Computed values

## cubic molybdenum in Im-3m, No. 229
DFT (r2SCAN) results
elastic stiffness coefficient c44: 107.5 GPa
observed: C44 110 GPa (bcc, single crystal, 298 K)

## rhombohedral ZrSi5N8 in R-3m, No. 166
MACE-MPA-0 (machine-learned potential) results
elastic stiffness coefficient c44: 171.8 GPa

## wurtzite ZnSe in P63mc
DFT-PBEsol results
remark: doubtful
elastic stiffness coefficient c44: 23.30 GPa
isotropic Poisson ratio (VRH): 0.321
isotropic aggregate VP: 4.442 km/s
transverse elastic wave velocity in the polycrystal: 2.283 km/s
θD^el: 270.3 K
observed: ZnSe (F-43m): longitudinal speed of sound 4.27 km/s (298 K), transverse speed of sound 2.46 km/s; ZnSe (cubic, F-43m): Debye temperature 270 K (single crystal); ZnSe (sphalerite, F-43m): Poisson's ratio 0.28 (CVD material)

## cubic TiRu in Pm-3m, No. 221, lattice fixed to that of ZrRu
DFT (r2SCAN) results
elastic stiffness coefficient c44: 49.15 GPa
isotropic Poisson ratio (VRH): 0.204
isotropic aggregate VP: 5.108 km/s
transverse elastic wave velocity in the polycrystal: 3.116 km/s
θD^el: 395.8 K

## trigonal PbGeCSi in P3m1, No. 156
PET-OMAD-S (machine-learned potential) results
elastic stiffness coefficient c44: 38.40 GPa

## Heusler ZrCu2Al in Fm-3m
DFT-PBE results
elastic stiffness coefficient c44: 63.76 GPa
isotropic Poisson ratio (VRH): 0.337
isotropic aggregate VP: 5.360 km/s
transverse elastic wave velocity in the polycrystal: 2.659 km/s
θD^el: 358.1 K

## tetragonal MnFe4 in I4/mmm, No. 139
PET-OMat-S (machine-learned potential) results
elastic stiffness coefficient c44: 110.6 GPa
isotropic Poisson ratio (VRH): 0.168
isotropic aggregate VP: 4.045 km/s
transverse elastic wave velocity in the polycrystal: 2.555 km/s
θD^el: 375.5 K

## trigonal CdHgSSe in P3m1, No. 156
Stillinger-Weber (force field) results
elastic stiffness coefficient c44: 25.12 GPa
isotropic Poisson ratio (VRH): 0.297
isotropic aggregate VP: 3.801 km/s
transverse elastic wave velocity in the polycrystal: 2.042 km/s
θD^el: 228.1 K

## rhombohedral Sc2GaAlO6 in R3, No. 146
MACE-MPA-0 (machine-learned potential) results
elastic stiffness coefficient c44: 85.84 GPa
isotropic Poisson ratio (VRH): 0.303
isotropic aggregate VP: 8.235 km/s
transverse elastic wave velocity in the polycrystal: 4.375 km/s
θD^el: 661.8 K

## trigonal Ga2CS in P3m1, No. 156
DFT-PBEsol results
elastic stiffness coefficient c44: 34.94 GPa
isotropic aggregate VP: 5.866 km/s
transverse elastic wave velocity in the polycrystal: 3.422 km/s
θD^el: 449.9 K

## rhombohedral magnesium germanium nitride in R-3m, No. 166, lattice fixed to that of MgSnN2
PET-OMat-S+D3(BJ) (machine-learned potential) results
elastic stiffness coefficient c44: 69.41 GPa
isotropic Poisson ratio (VRH): 0.198
isotropic aggregate VP: 5.781 km/s
transverse elastic wave velocity in the polycrystal: 3.547 km/s
θD^el: 521.0 K

## rhombohedral Ca2LaRuO6 in R-3, No. 148
SevenNet-l3i5 (machine-learned potential) results
elastic stiffness coefficient c44: 46.13 GPa
isotropic Poisson ratio (VRH): 0.306
isotropic aggregate VP: 6.238 km/s
transverse elastic wave velocity in the polycrystal: 3.299 km/s
θD^el: 451.2 K